Calculated properties

| Crystal | Space group | Functional | Result |
|---|---|---|---|
| LaPt2ZnGa | I-4m2 | r2SCAN meta-GGA | size of the Zn NMR quadrupolar coupling C$_{Q}$ 0.241 MHz; max. NQR freq. (Zn) 0.072 MHz; principal EFG component V$_{zz}$ at the Ga site -2.60 ×10²¹ V/m²; electric field gradient asymmetry η at the gallium nucleus 0.00; size of the Ga NMR quadrupolar coupling C$_{Q}$ 10.8 MHz; max. NQR freq. (Ga) 5.38 MHz |
| CoSbSe | P2$_{1}$3 | r2SCAN meta-GGA | size of the Sb NMR quadrupolar coupling C$_{Q}$ 511 MHz; max. NQR freq. (Sb) 153 MHz; principal EFG component V$_{zz}$ at the Se site 7.58 ×10²¹ V/m²; electric field gradient asymmetry η at the selenium nucleus 0.00 |
| PbY$_{2}$Br$_{2}$ | R$\bar{3}$m | r²SCAN+rVV10 | size of the Br NMR quadrupolar coupling C$_{Q}$ 35.9 MHz; max. NQR freq. (Br) 18.0 MHz |
| BiCuNiSe$_{3}$ | P2$_{1}$2$_{1}$2$_{1}$ | r2SCAN meta-GGA | size of the Cu NMR quadrupolar coupling C$_{Q}$ 13.9 MHz; max. NQR freq. (Cu) 6.97 MHz; principal EFG component V$_{zz}$ at the Ni site -7.34 ×10²¹ V/m²; electric field gradient asymmetry η at the nickel nucleus 0.31; size of the Ni NMR quadrupolar coupling C$_{Q}$ 28.8 MHz; max. NQR freq. (Ni) 14.6 MHz |
| SrScTiPt$_{2}$ | I$\bar{4}$m2 | r2SCAN meta-GGA | size of the Sc NMR quadrupolar coupling C$_{Q}$ 23.0 MHz; max. NQR freq. (Sc) 4.94 MHz; principal EFG component V$_{zz}$ at the Ti site 2.24 ×10²¹ V/m²; electric field gradient asymmetry η at the titanium nucleus 0.00; size of the Ti NMR quadrupolar coupling C$_{Q}$ 13.4 MHz; max. NQR freq. (Ti) 2.86 MHz |
| triclinic C20H28CoNa2O26 | P-1 | r²SCAN+U+rVV10 | size of the Co NMR quadrupolar coupling C$_{Q}$ 101 MHz; max. NQR freq. (Co) 21.4 MHz |
| Ti$_{2}$VCo$_{3}$ | P4/mmm | r2SCAN meta-GGA | size of the V NMR quadrupolar coupling C$_{Q}$ 0.181 MHz; max. NQR freq. (V) 0.039 MHz |
| CaNbRu$_{2}$ | P4/mmm | r2SCAN meta-GGA | size of the Nb NMR quadrupolar coupling C$_{Q}$ 15.0 MHz; max. NQR freq. (Nb) 2.50 MHz; principal EFG component V$_{zz}$ at the Ru site 1.93 ×10²¹ V/m²; electric field gradient asymmetry η at the ruthenium nucleus 0.00; size of the Ru NMR quadrupolar coupling C$_{Q}$ 21.5 MHz; max. NQR freq. (Ru) 6.45 MHz |